| Crystal | Case | Theory | Remark | Result |
|---|---|---|---|---|
| α-cristobalite SiO₂(101) slab bearing 4.9 single silanols (≡Si-OH) per square nanometer of surface | band of the Si-O stretch of OH bonded to Si (mixed with the bend of OH bonded to Si; motion of the slab's own bonds; 5 modes per cell) at the reacting site before the step O-H* + RuCp2 → O-Ru(C5H5)* + CpH, cell area 1.6 nm² | rev-vdW-DF2 | not checked against measurements | IR intensity per cell with the field normal to the surface 320 km/mol |
| Si(100)-(2×1) with the dangling bond of each dimer atom saturated by H | band of the bend of SiH bonded to three Si (6 modes per cell) at the reacting site before the step Si-H* + Hf(NEt2)4 → Si-Hf(NEt2)3* + HNEt2, cell area 1.2 nm² | r2SCAN+rVV10 | not checked against measurements | IR intensity per cell with the field normal to the surface 0.6 km/mol |
| adsorbate-free Mo(110) | band of the rock of CH3 bonded to C (mixed with the twist of CH2 bonded to C and three Mo; the lower in wavenumber of 2 such; one mode per cell) at the reacting site before the step Et* → CH2=CH2* + H* (earlier: Et is adsorbed alone), cell area 1.1 nm² | rev-vdW-DF2 | not checked against measurements | IR intensity per cell with the field normal to the surface 0.0 km/mol |
| β-Si3N4(0001) with 6.0 NH2 and 6.0 NH per nm² | band of the antisymmetric N-H stretch of hydrogen-bonded NH2 bonded to Hf and Si (one mode per cell) at the reacting site after the step N-HfCl3* + N2H4 → N-HfCl2(NHNH2)* + HCl (earlier: HfCl4 binds at N-H and loses Cl as HCl), 1.5 nm² cell | rev-vdW-DF2 | not checked against measurements; the product may have lower forms | IR intensity per cell with the field normal to the surface 0.0 km/mol |
| amorphous HfO₂ surface carrying 6.7 × 10¹⁴ OH/cm² | band of the bend of OH bonded to two Hf (the highest in wavenumber of 6 such; one mode per cell), cell area 1.2 nm² | PBEsol | not checked against measurements; one small patch, and a learned potential made the glass; rough, from few k-points | per-cell infrared absorption intensity summed over x and y in the surface plane 190 km/mol |
| OH-terminated α-Al₂O₃(0001) with 15.3 bridging OH nm⁻² | band of the bend of OH bonded to two Al (the 3rd highest in wavenumber of 7 such; one mode per cell) at the reacting site before the step O-H* + (O)2MoF4* → (O)3MoF3* + HF (earlier: MoF6 binds at O-H and loses F as HF, then the grafted group loses F as HF to another O-H), cell area 1.4 nm² | PBEsol | not checked against measurements; rough, from few k-points | per-cell infrared absorption intensity summed over x and y in the surface plane 120 km/mol |
| adsorbate-free W(110) | band of the bend of CH bonded to two C and two W (mixed with the bend of CH bonded to two C and W; C-C stretch of CH bonded to two C and W; the 2nd highest in wavenumber of 5 such; one mode per cell) at the reacting site after the step RuCp2 → Ru(C5H5)* + C5H5*, cell area 1.1 nm² | rev-vdW-DF2 | not checked against measurements; the product may have lower forms | IR intensity per cell with the field normal to the surface 0.3 km/mol |
| amorphous InGaZnO4 with 6.9 OH per nm² | band of the bend of OH bonded to two Zn (the higher in wavenumber of 2 such; one mode per cell) at the reacting site after the step O-MoO2Cl* + H2O → O-MoO2(OH)* + HCl (earlier: MoO2Cl2 binds at O-H and loses Cl as HCl), 1.2 nm² cell | PBEsol | not checked against measurements; one small patch, and a learned potential made the glass; the product may have lower forms | IR intensity per cell with the field normal to the surface 3.3 km/mol |
| adsorbate-free Ir(111) | band of the antisymmetric deformation of CH3 bonded to Ga (mixed with the antisymmetric deformation of CH3 bonded to Ir; 4 modes per cell) at the reacting site after the step GaMe3 → GaMe2* + Me*, cell area 1.0 nm² | PBEsol | not checked against measurements; the product may have lower forms | IR intensity per cell with the field normal to the surface 0.2 km/mol |